Calculated properties

[LAK on r2SCAN geometries] amorphous In-Ga oxide (In:Ga = 3:1), Ga atom (with a share of the trapped electrons; neighbours O at 1.85, 1.87 and 1.97 Å; nearest metal Ga at 2.97 Å; 1.62 Å from the defect) at an O vacancy (charge 0; the missing O was bonded to 2 In and 1 Ga; nearest metals Ga at 1.6 Å, In at 2.0 Å, In at 2.2 Å, Ga at 3.0 Å and In at 3.5 Å) (remark: such values missed their lab check; a learned potential made the glass): ⁷¹Ga NMR quadrupolar coupling parameter C_Q = 15.9 MHz, EFG asymmetry parameter η = 0.46
[LAK on r2SCAN geometries] non-crystalline InGaZnO4, Ga atom (bonded to 4 O at 1.82 to 1.84 Å), defect-free, melt-quenched sample 7 (remark: such values missed their lab check; a learned potential made the glass): ⁷¹Ga NMR quadrupolar coupling parameter C_Q = -4.8 MHz
[HSE06 on r2SCAN geometries] amorphous In-Ga-Zn oxide (In:Ga:Zn = 2:2:1), Ga atom (bonded to 5 O at 1.84 to 2.31 Å), defect-free, quenched sample 3 (remark: such values missed their lab check; a learned potential made the glass): ⁷¹Ga NMR quadrupolar coupling parameter C_Q = -24.7 MHz
[HSE06 on r2SCAN geometries] amorphous InGaO_x (In/Ga = 1/1), Ga atom (bonded to 6 O; to 5 O without the defect; 2.58 Å from the defect) at interstitial H (charge -1; as a hydroxyl; nearest metals Ga at 2.4 Å, Ga at 2.4 Å, Ga at 2.6 Å, In at 2.9 Å and In at 3.1 Å) (remark: such values missed their lab check; a learned potential made the glass; it may ionize in a larger cell; metals trap two of the electrons, and in HSE06 such forms are almost never as stable as charge +1; includes a lasting rearrangement of the glass): ⁷¹Ga NMR quadrupolar coupling parameter C_Q = -4.3 MHz
[LAK on r2SCAN geometries] amorphous In-Ga-Zn oxide (In:Ga:Zn = 4:2:3), Ga atom (bonded to 5 O; 3.56 Å from the defect) at an O vacancy holding one H (charge +1; as H on metal; the missing O was bonded to 2 In and 2 Zn; nearest metals In at 2.0 Å, Zn at 2.2 Å, In at 2.3 Å, Zn at 2.6 Å and In at 3.4 Å) (remark: such values missed their lab check; a learned potential made the glass): ⁷¹Ga NMR quadrupolar coupling parameter C_Q = 14.4 MHz
[LAK on r2SCAN geometries] non-crystalline Ga2O3, Ga atom (bonded to 5 O; 3.21 Å from the defect) at an O vacancy (charge +2; the missing O was bonded to 4 Ga; nearest metals Ga at 1.9 Å, Ga at 2.1 Å, Ga at 2.4 Å, Ga at 2.6 Å and Ga at 3.1 Å) (remark: such values missed their lab check; a learned potential made the glass): ⁷¹Ga NMR quadrupolar coupling parameter C_Q = -15.6 MHz
[r2SCAN] non-crystalline In–Ga–Zn oxide with [In]:[Ga]:[Zn] = 2:1:2, Ga atom (bonded to 4 O and 1 H; to 4 O without the defect; 2.12 Å from the defect) at interstitial H (charge -1; as H on metal; nearest metals Ga at 1.6 Å, Ga at 2.1 Å, Zn at 2.9 Å, Ga at 3.2 Å and Ga at 3.2 Å) (remark: such values missed their lab check; a learned potential made the glass; usually not the lowest form at this charge): ⁷¹Ga NMR quadrupolar coupling parameter C_Q = -15.4 MHz, EFG asymmetry parameter η = 0.58
[LAK on r2SCAN geometries] amorphous In-Ga-Zn oxide (In:Ga:Zn = 1:3:6), Ga atom (neighbours O at 1.86, 1.90 and 1.91 Å; H at 1.59 Å; nearest metal Zn at 2.90 Å; 1.59 Å from the defect) at an O vacancy holding two H (charge +2; as one H on metal and a hydroxyl; the missing O was bonded to 1 Ga and 3 Zn; nearest metals Ga at 1.8 Å, Zn at 2.1 Å, Zn at 2.3 Å, Zn at 2.8 Å and Zn at 3.3 Å) (remark: such values missed their lab check; a learned potential made the glass; the structure isn't a minimum in HSE06): ⁷¹Ga NMR quadrupolar coupling parameter C_Q = -11.0 MHz, EFG asymmetry parameter η = 0.39